First-principles data

| Crystal | Case | Method | Remark | Ruthenium 3d5/2 core-electron binding energy shift (ΔCEBE) from the same level in the substrate [eV] | Initial-state contribution to the Ru 3d5/2 core-level shift relative to the substrate peak [eV] | Final-state (screening) contribution to the Ru 3d5/2 binding energy shift from the substrate line [eV] |
|---|---|---|---|---|---|---|
| clean (110) surface of RuAl | surface Ru atom (bonded to H, 6 Al and 4 Ru, and to C and Hf of the adsorbate; 0.2 Å above the adsorbate-free surface's top heavy atom) beside reacted HfCp(NMe2)3 (split into C11H22HfN3 (on Al and Ru) and H (on Ru)), coverage 1.00 per nm² | r2SCAN ΔSCF on r2SCAN+rVV10 geometries | its lab check passed, but had no case like this; other products may be lower | 0.73 | 0.54 | 0.19 |